## Hf$_3$RuPd$_2$(110) surface (P4/mmm), 6.8 Å film
r2SCAN+SOC results
electron work function: 4.04 eV

## Y5Cu4Ga (P4/mmm), (110) surface, 4.9 Å film
r2SCAN meta-GGA results
electron work function: 3.23 eV

## Ti3Nb2 (I4/mmm), (001) surface, 14.5 Å film
HSE06 hybrid DFT results
electron work function: 3.35 eV

## Sc$_4$ZrPd$_5$(101) surface (P4/mmm), 9.5 Å film
SG4 results
electron work function: 3.58 eV

## RbCrSe2 (R-3m), (11-20) surface, 5.7 Å film
r2SCAN+rVV10 results
electron work function: 3.56 eV

## NbPtGe (P-6m2), (11-20) surface, 6.5 Å film
r2SCAN meta-GGA results
electron work function: 4.56 eV

## Fe$_6$Ga(0001) surface (R$\bar{3}$m), 5.7 Å film
r2SCAN meta-GGA results
electron work function: 3.84 eV

## Rb$_2$VCl$_4$Br$_2$(101) surface (I4/mmm), 11.5 Å film
DFT (PBEsol) results
electron work function: 5.34 eV